Density, by material and method

### BaCa(CO3)2 (P21/m)
| source | value | notes |
|---|---|---|
| DFT-PBE | 3.56 g/cm³ | calculated |
| r2SCAN+rVV10 | 3.78 g/cm³ | calculated |
| DFT-HSE06 | 3.647 g/cm³ | calculated |
| DFT-r2SCAN | 3.7 g/cm³ | calculated |
| experiment | 3.7 g/cm³ | barytocalcite |
| experiment | 3.72 g/cm³ | barytocalcite, X-ray density, X-ray cell |

### BaZrSi3O9 (P-6c2)
| source | value | notes |
|---|---|---|
| DFT-r2SCAN | 3.78 g/cm³ | calculated |
| r2SCAN+rVV10 | 3.82 g/cm³ | calculated |
| DFT-PBE | 3.676 g/cm³ | calculated |
| experiment | 3.82 g/cm³ | bazirite, given as specific gravity |
| experiment | 3.85 g/cm³ | bazirite, synthetic |

### BaMnSnS4 (Fdd2)
| source | value | notes |
|---|---|---|
| r2SCAN+rVV10 | 3.85 g/cm³ | calculated |
| experiment | 3.74 g/cm³ | orthorhombic, directly measured density |

### Li2BaGeSe4 (I-42m)
| source | value | notes |
|---|---|---|
| DFT-r2SCAN | 4.33 g/cm³ | calculated |
| DFT-HSE06 | 4.34 g/cm³ | calculated |
| r2SCAN+rVV10 | 4.41 g/cm³ | calculated |
| DFT-PBE | 4.26 g/cm³ | calculated |
| DFT-PBEsol | 4.498 g/cm³ | calculated |
| experiment | 4.431 g/cm³ | tetragonal, calculated from X-ray cell |

### brianite (Na2CaMg(PO4)2)
| source | value | notes |
|---|---|---|
| DFT-r2SCAN | 3.16 g/cm³ | calculated |
| experiment | 3.1 g/cm³ | brianite, synthetic |
| experiment | 3 g/cm³ | brianite |
| experiment | 3.127 g/cm³ | brianite, calculated from X-ray cell |
| experiment | 3.17 g/cm³ | brianite, X-ray density |

### huanghoite-(Ce) (BaCe(CO3)2F)
| source | value | notes |
|---|---|---|
| r2SCAN+rVV10 | 4.97 g/cm³ | calculated |
| r2SCAN+U | 4.87 g/cm³ | calculated |
| experiment | 4.58 g/cm³ | huanghoite, natural mineral, Ce about half of the rare earths |

### jeppeite (K2Ti6O13)
| source | value | notes |
|---|---|---|
| r2SCAN+rVV10 | 3.61 g/cm³ | calculated |
| DFT-r2SCAN | 3.57 g/cm³ | calculated |
| r2SCANh | 3.6 g/cm³ | calculated |
| HSEsol | 3.68 g/cm³ | calculated |
| DFT-HSE06 | 3.59 g/cm³ | calculated |
| experiment | 3.3 g/cm³ | single crystal, whisker |

### cubic perovskite RbMnF3
| source | value | notes |
|---|---|---|
| DFT (LDA) | 4.625 g/cm³ | calculated |
| experiment | 4.317 g/cm³ | cubic perovskite, 300 K, X-ray density |
| experiment | 4.3 g/cm³ | 298 K, X-ray density |
| experiment | 4.31 g/cm³ | - |

### Pb2(SO4)F2 (C2/c)
| source | value | notes |
|---|---|---|
| r2SCAN+rVV10 | 7.11 g/cm³ | calculated |
| DFT-r2SCAN | 6.98 g/cm³ | calculated |
| DFT-HSE06 | 6.838 g/cm³ | calculated |
| DFT-PBE | 6.67 g/cm³ | calculated |
| experiment | 6.96 g/cm³ | grandreefite, single crystal, calculated from X-ray cell |

### KSn4(PO4)3 (R3c)
| source | value | notes |
|---|---|---|
| DFT-PBE | 3.578 g/cm³ | calculated |
| DFT-r2SCAN | 3.87 g/cm³ | calculated |
| experiment | 3.999 g/cm³ | X-ray density, X-ray diffraction |

### α-MoCl2
| source | value | notes |
|---|---|---|
| r2SCAN+U+rVV10 | 3.75 g/cm³ | calculated |
| experiment | 3.714 g/cm³ | given as specific gravity |

### Er2SiO5 (C2/c)
| source | value | notes |
|---|---|---|
| DFT-r2SCAN | 7.35 g/cm³ | calculated |
| experiment | 6.8 g/cm³ | - |